Calculated properties

Cd2OSe (100) in Pnma, #62, 6.0 Å slab / SevenNet-l3i5 (machine-learned potential) / E_surf: 0.22 J/m^2
Rh2Au3Zn4 in P-3m1, #164, neutral Au vacancy defect (Vac_Au) (next to 3 Au, 4 Rh and 7 Zn), 36 atoms/cell / MS-PBEl / N(E) within ~0.4 eV of EF: 0.276 states/eV per atom